Simulation summary

2H beta-GaSe, ultrathin sheet, N = 2 layers by PET-OMAD-S+D3(BJ) (machine-learned potential) -> energy of cleavage 0.49 J/m^2
CrB-type CaSi in Cmcm, (001) face, 11.7 Å thick film by WC (remark: doubtful) -> density of states within about 0.2 eV of the Fermi energy 0.235 states/eV per atom
cubic AlAuFeMn in F-43m, Cu at the Au position (Cu<sub>Au</sub>), substitution level 1/8 by PBEsol -> unit-cell parameter a 5.963 Å, average distance from the impurity site to the 8 nearest atoms 2.500 Å, relative change in volume per atom -1.467 %
MoPt2-type Ni<sub>2</sub>V, (100) face, 3.7 Å thick film by r2SCAN -> density of states within about 0.2 eV of the Fermi energy 1.473 states/eV per atom
rock-salt CsCl in Fm-3m, (001) surface, 13.8 Å film by HSE06@PBE -> calculated band gap E<sub>g</sub> 5.94 eV [experiment: bulk CsCl (CsCl type, Pm-3m): band gap = 8.3 eV (mostly low-temperature values)]
tetragonal TiGeO<sub>4</sub> in I4<sub>1</sub>/a by PBEsol -> E<sub>f</sub> -2.36 eV atom⁻¹
rhombohedral ordered In<sub>0.5</sub>Al<sub>0.5</sub>Sb in R3m, (11-20) face, 4.5 Å thick film by HSE06@PBE -> electron affinity χ 3.45 eV
Ga2TeSe, sheet by PBE+D4 (remark: doubtful) -> electron affinity χ 3.99 eV
monoclinic GaCoNa<sub>2</sub>O<sub>4</sub> in C2/m, (010) face, 4.4 Å thick film by vdW-DF-cx (remark: doubtful: it includes the strain energy of another functional's geometry) -> surface energy σ 1.70 J/m^2
Al by LDA (remark: doubtful) -> density of states within about 0.4 eV of the Fermi energy 0.372 states/eV per atom
ZnO, neutral O self-interstitial (O<sub>i</sub>), O-rich case, periodic cell with 36 atoms by MACE-MPA-0 (machine-learned potential) -> formation energy E<sub>f</sub> 1.67 eV
monoclinic Ni<sub>3</sub>Co<sub>2</sub>Fe<sub>5</sub> in P2/m, (110) face, 6.4 Å thick film by PET-OMat-S (machine-learned potential) -> surface energy σ 2.46 J/m^2
rhombohedral SbGaSe<sub>2</sub>Te in R3m by r2SCAN -> DOS(E<sub>F</sub>) 0.113 states/eV per atom
monoclinic Ta<sub>2</sub>YLaO<sub>8</sub> in P2 by HSE06@PBE -> calculated largest spacing between adjacent energy levels near the Fermi level 5.857 eV, calculated E<sub>LUMO</sub> − E<sub>HOMO</sub> 5.857 eV
hexagonal RuMo<sub>3</sub>Si<sub>4</sub> in P-6m2 by AM05 (remark: doubtful: it includes the strain energy of another functional's geometry) -> E<sub>f</sub> -0.46 eV atom⁻¹
Ni2GeSi in P21/m, (010) surface, 3.4 Å film by r2SCAN (remark: doubtful: it includes the strain energy of another functional's geometry) -> surface energy σ 1.56 J/m^2
triclinic Al<sub>4</sub>W in P1, neutral W antisite on the Al site (W<sub>Al</sub>) (site 6 of 7), 30 atoms per supercell by r2SCAN -> avg. 1NN radial relaxation around the defect (+ outward, − inward) -0.020 Å, largest displacement of a host atom 0.182 Å
orthorhombic PdS<sub>2</sub> in Pbca, ultrathin sheet, layer number N = 1 by LDA -> calculated direct band gap 1.608 eV
CuPt-ordered Al<sub>0.5</sub>Ga<sub>0.5</sub>As in R3m, neutral As antisite on the Al site (As<sub>Al</sub>), 28 atoms per supercell by PBE -> avg. 1NN radial relaxation around the defect (+ outward, − inward) 0.139 Å, largest displacement of a host atom 0.153 Å
Si2N2O in Cmc21 by PBEsol -> Hill-averaged shear modulus G<sub>H</sub> 92.72 GPa, isotropic Young's modulus in the Voigt–Reuss–Hill (VRH) scheme 223.0 GPa [experiment: shear modulus = 92 GPa (ceramic, hot-pressed), Young's modulus = 220 GPa (ceramic, hot-pressed)]
orthorhombic CdZn<sub>2</sub>S<sub>3</sub> in Cmc2<sub>1</sub>, (100) face, 5.9 Å thick film by PBEsol (remark: doubtful: it includes the strain energy of another functional's geometry) -> surface energy σ 0.57 J/m^2
rhombohedral ordered Cd<sub>0.5</sub>Zn<sub>0.5</sub>Se<sub>0.25</sub>Te<sub>0.75</sub> in R3m by SevenNet-l3i5 (machine-learned potential) (remark: without LO-TO splitting) -> top zone-centre optical mode 178 cm-1
rhombohedral ordered MgS<sub>0.5</sub>Se<sub>0.5</sub> in R3m, (11-20) face, 14.2 Å thick film by PBE (remark: doubtful: it includes the strain energy of another functional's geometry) -> surface energy σ 0.53 J/m^2
orthorhombic Zn<sub>2</sub>Ti<sub>3</sub>TaSi<sub>2</sub> in Fmm2 by MACE-MPA-0 (machine-learned potential) -> Hill-averaged shear modulus G<sub>H</sub> 60.70 GPa, isotropic Young's modulus in the Voigt–Reuss–Hill (VRH) scheme 161.0 GPa, highest Γ-point phonon frequency of the simulation cell 331.1 cm-1, E<sub>mix</sub> (ref. Ti<sub>2</sub>ZnSi and Ta<sub>2</sub>ZnSi, both Pmmm) -13.17 meV/atom